Computed values

According to r2SCAN, rhombohedral Al$_2$O$_3$ in R-3c (corundum structure, uniaxial tension along [2-1-10], all other stress components relaxed) has an Al-O bond length (most elongated bond of this type) under a tensile strain of 0% of 1.855 Å, an Al-O bond length (most elongated bond of this type) under a tensile strain of 1% of 1.867 Å, an Al-O bond length (most elongated bond of this type) under a tensile strain of 2.5% of 1.886 Å, an Al-O bond length (most elongated bond of this type) under a tensile strain of 5% of 1.921 Å, an Al-O bond length (most elongated bond of this type) under a tensile strain of 7.5% of 1.962 Å and an Al-O bond length (most elongated bond of this type) under a tensile strain of 10% of 2.009 Å.